Computed values

DFT-LDA predicts that cubic TiMnRhSi [F-43m, no. 216] has a volume of 12.1 Å³ per atom. HISS+SOC gives hexagonal La2AgZn3 [P-6m2, no. 187] (remark: doubtful: it relaxed to a cell whose proportions differ from the given one's by over 8%) a volume of 24.2 Å³ per atom. r2SCAN meta-GGA gives monoclinic NbW4Mo [C2/m, no. 12] (at 6 GPa) a volume of 15.8 Å³ per atom. GFN1-xTB (tight binding) predicts that monoclinic SnGe6C [Pm, no. 6] has a volume of 21.8 Å³ per atom. GGA-PBEsol predicts that Al4NP2As [P-4m2] has a volume of 17.8 Å³ per atom. TPSS gives MoSi [P213] a volume of 14.3 Å³ per atom. PET-OMAD-S (machine-learned potential) gives rhombohedral Sn5S2Se3 [R-3m, no. 166] a volume of 25.2 Å³ per atom. SG4 predicts that orthorhombic ZrPdLi [Fmm2, no. 42] has a volume of 16.6 Å³ per atom. mBEEF gives BaAu2GaGe [I-4m2] a volume of 22.8 Å³ per atom. GGA-PBEsol gives Ca4AuCu [I422] (+1% biaxial strain in the (001) plane) a volume of 28.2 Å³ per atom. r2SCAN+SOC predicts that SrPtGe3 [Fmm2] has a volume of 20.6 Å³ per atom. MACE-MPA-0 (machine-learned potential) gives monoclinic Ca2MgTe3 [Cc, no. 9] a volume of 41.3 Å³ per atom. GGA-PBEsol predicts that tetragonal LuCoPO [P4/nmm, no. 129] (-1.5% biaxial strain in the (001) plane) has a volume of 13.2 Å³ per atom. GGA-PBEsol predicts that Hg4ZnSSe4 [R3m] has a volume of 26.8 Å³ per atom. PET-OMAD-S (machine-learned potential) predicts that Ba2PtSi [R3m] has a volume of 36.5 Å³ per atom. HSE06+D3 predicts that orthorhombic CsH2I [Pmmn, no. 59] has a volume of 31.8 Å³ per atom.